Q: What does DFT (PBEsol) give for trigonal SnGe<sub>4</sub>C<sub>7</sub> (P3m1)?
A: The DOS within ~0.4 eV of E<sub>F</sub> is 0.171 states/eV per atom.

Q: What does hybrid DFT (HSE06) give for cubic Cs<sub>3</sub>OI (Pm-3m)?
A: The E<sub>form</sub> is -1.2 eV atom⁻¹.

Task: estimate the vdW-DF-cx result for tetragonal PbLaS<sub>2</sub>F (P4/nmm).
Answer: E<sub>form</sub> -2.0 eV atom⁻¹

Q: What does OFR2 give for Hf2Ta3N4 (P-3m1)?
A: The DOS within ~0.2 eV of E<sub>F</sub> is 0.330 states/eV per atom.

Task: estimate the TM result for ZrTi3Ta4Si4 (Amm2) (remark: doubtful: it includes the strain energy of another functional's geometry).
Answer: energy relative to the composition-weighted average of ZrTaSi and TiTaSi in their I4/mmm forms 14.44 meV/atom

Task: estimate the hybrid DFT (HSE06) result for monoclinic GaAlSSe<sub>2</sub> (Cc) (under biaxial strain of -4.5% in the (001) plane) (remark: without LO-TO splitting).
Answer: top zone-centre optical mode 502 cm-1

Q: What does DFT (PBEsol) give for tetragonal Mo<sub>6</sub>IrCu (P4/mmm) (remark: without LO-TO splitting)?
A: The top zone-centre optical mode is 254 cm-1.

Task: estimate the DFT (PBEsol) result for triclinic Ag<sub>4</sub>Hg<sub>2</sub>Si<sub>2</sub>Te<sub>5</sub>Se<sub>3</sub> (P1).
Answer: highest Γ-point phonon frequency of the simulation cell 397.1 cm-1, energy relative to the composition-weighted average of Ag<sub>2</sub>HgSiTe<sub>4</sub> and Ag<sub>2</sub>HgSiSe<sub>4</sub> in their Pmn21 forms 7.405 meV/atom and hole effective mass m<sub>h</sub>* harmonically averaged over directions 0.538 m₀

Task: estimate the DFT (r2SCAN) result for triclinic La<sub>2</sub>GdAl<sub>3</sub>Te<sub>6</sub> (P1).
Answer: E<sub>form</sub> -1.2 eV atom⁻¹

Task: estimate the MS2 result for tetragonal YVS<sub>4</sub> (I4<sub>1</sub>/amd).
Answer: hole effective mass m<sub>h</sub>* harmonically averaged over directions 1.192 m₀

Task: estimate the MACE-MPA-0 (machine-learned potential) result for YGaSi2 (P4/mmm).
Answer: mean atomic volume 18 A^3/atom

Q: What does HSEsol give for orthorhombic PtNiGeSi (Pmm2) (P = 5 GPa)?
A: The mean atomic volume is 13 A^3/atom.